formula & system & theory & remark & result \\
\hline
the aqueous equilibrium [Ir(H2O)6]³⁺ ⇌ [Ir(OH)(H2O)5]²⁺ + H⁺ & - & ωB97M-V/SMD//B3LYP-D4 with 12 explicit outer waters & this method missed its lab check; the method's mean absolute error on like measurements is 1.6 log units & pKa at 25 °C 2.9; standard Gibbs energy of reaction at 25 °C 16.6 kJ/mol \\
protolytic equilibrium [Cu(OH)(H2O)] ⇌ [Cu(OH)2]⁻ + H⁺ in aqueous medium & - & ωB97M-V/SMD//B3LYP-D4 with no outer waters and a literature proton hydration energy & this method missed its lab check; the method's mean absolute error on like measurements is 4.1 log units & pKa at 25 °C 8.7; standard Gibbs energy of reaction at 25 °C 49.7 kJ/mol \\
the aqueous equilibrium [Zr(C2O4)(OH)2(H2O)3] ⇌ [Zr(C2O4)(OH)3(H2O)]⁻ + H2O + H⁺ & ligand, in any protonation state: oxalate & ωB97M-V/SMD//B3LYP-D4 with 12 explicit outer waters plus a DLPNO-CCSD(T) correction found without them & the same calculation in ωB97M-V/SMD missed its lab check; the method's mean absolute error on like measurements is 1.9 log units & pKa at 25 °C 6.5 \\
the aqueous equilibrium [Ru(C2O4)(H2O)4]⁺ ⇌ [Ru(C2O4)(OH)(H2O)3] + H⁺ & ligand, in any protonation state: oxalate & PBE0-D3(BJ)/SMD//B3LYP-D4 with no outer waters and a literature proton hydration energy & the same calculation in ωB97M-V/SMD missed its lab check; the method's mean absolute error on like measurements is 4.1 log units & pKa at 25 °C 0.4 \\
aqueous-phase deprotonation reaction CH$_{3}$N$_{4}$⁺ → CH$_{2}$N$_{4}$ + H⁺ & ligand, in any protonation state: tetrazolate & PBE0-D3(BJ)/SMD//B3LYP-D4 with 12 explicit outer waters & the method's mean absolute error on like measurements is 1.6 log units & pKa at 25 °C -3.0 \\
aqueous equilibrium [Ce(NH3)(H2O)8]³⁺ ⇌ [Ce(NH3)(OH)(H2O)6]²⁺ + H2O + H⁺ & - & PBE0-D3(BJ)/SMD//B3LYP-D4 with no outer waters and a literature proton hydration energy & the same calculation in ωB97M-V/SMD missed its lab check; the method's mean absolute error on like measurements is 4.1 log units & pKa at 25 °C 8.1 \\
aqueous-phase H⁺ dissociation step from C$_{4}$H$_{5}$O$_{5}$⁻ to C$_{4}$H$_{4}$O$_{5}$²⁻ & ligand, in any protonation state: L-malate & DLPNO-CCSD(T)/CBS//B3LYP-D4 plus ωB97M-V/SMD solvation with no outer waters and a literature proton hydration energy & the same calculation in ωB97M-V/SMD missed its lab check; the method's mean absolute error on like measurements is 3.2 log units & pKa at 25 °C 11.3 \\
aqueous equilibrium [CoCl5(H2O)]²⁻ ⇌ [CoCl5(OH)]³⁻ + H⁺ & - & ωB97M-V/SMD//B3LYP-D4 with no outer waters and a literature proton hydration energy & this method missed its lab check; the method's mean absolute error on like measurements is 4.1 log units; a closed shell was kept, though an open one is lower; a species may have a lower form & pKa at 25 °C 16.1; standard Gibbs energy of reaction at 25 °C 91.7 kJ/mol \\
the aqueous equilibrium [Al(OH)(H2O)5]²⁺ ⇌ [Al(OH)2(H2O)3]⁺ + H2O + H⁺ & - & DLPNO-CCSD(T)/CBS//B3LYP-D4 plus ωB97M-V/SMD solvation with no outer waters and a literature proton hydration energy & the same calculation in ωB97M-V/SMD missed its lab check; the method's mean absolute error on like measurements is 4.4 log units & pKa at 25 °C 0.3 \\
the aqueous equilibrium [Al(SO4)(H2O)5]⁺ ⇌ [Al(SO4)(OH)(H2O)4] + H⁺ & ligand, in any protonation state: sulfate & PBE0-D3(BJ)/SMD//B3LYP-D4 with 12 explicit outer waters & the same calculation in ωB97M-V/SMD missed its lab check; the method's mean absolute error on like measurements is 2.2 log units & pKa at 25 °C 5.4 \\
[WO$_{2}$(C$_{2}$H$_{4}$O$_{2}$)(OH)$_{2}$(H$_{2}$O)] = [WO$_{2}$(C$_{2}$H$_{3}$O$_{2}$)(OH)$_{2}$(H$_{2}$O)]⁻ + H⁺ in aqueous solution & ligand, in any protonation state: acetate & DLPNO-CCSD(T)/CBS//B3LYP-D4 plus ωB97M-V/SMD solvation with no outer waters and a literature proton hydration energy & the same calculation in ωB97M-V/SMD missed its lab check; the method's mean absolute error on like measurements is 4.4 log units & pKa at 25 °C 1.8 \\
the aqueous equilibrium [MoO(OH)2(H2O)3]⁺ ⇌ [MoO(OH)3(H2O)] + H2O + H⁺ & - & ωB97M-V/SMD//B3LYP-D4 with 12 explicit outer waters & this method missed its lab check; the method's mean absolute error on like measurements is 1.6 log units & pKa at 25 °C 2.9; standard Gibbs energy of reaction at 25 °C 16.4 kJ/mol \\
aqueous-phase deprotonation [Cr(H$_{2}$O)$_{6}$]³⁺ → [Cr(OH)(H$_{2}$O)$_{5}$]²⁺ + H⁺ & - & ωB97M-V/SMD//B3LYP-D4 with 12 explicit outer waters & this method missed its lab check; the method's mean absolute error on like measurements is 1.6 log units & pKa at 25 °C 2.0; standard Gibbs energy of reaction at 25 °C 11.7 kJ/mol \\
the aqueous equilibrium [NbOF4(H2O)]⁻ ⇌ [NbOF4(OH)]²⁻ + H⁺ & - & PBE0-D3(BJ)/SMD//B3LYP-D4 with 12 explicit outer waters & the same calculation in ωB97M-V/SMD missed its lab check; the method's mean absolute error on like measurements is 2.2 log units & pKa at 25 °C 5.9 \\
aqueous equilibrium [Zn(C6H5O7)(H2O)3]⁻ ⇌ [Zn(C6H5O7)(OH)(H2O)]²⁻ + H2O + H⁺ & ligand, in any protonation state: citrate & r2SCAN-D4/SMD//B3LYP-D4 with 12 explicit outer waters & the same calculation in ωB97M-V/SMD missed its lab check; the method's mean absolute error on like measurements is 2.6 log units & pKa at 25 °C 12.1 \\
[Ir(OH)$_{4}$(H$_{2}$O)$_{2}$]⁻ = [Ir(OH)$_{5}$(H$_{2}$O)]²⁻ + H⁺ (aqueous) & - & ωB97M-V/SMD//B3LYP-D4 with 12 explicit outer waters & this method missed its lab check; the method's mean absolute error on like measurements is 1.6 log units & pKa at 25 °C 11.0; standard Gibbs energy of reaction at 25 °C 62.6 kJ/mol \\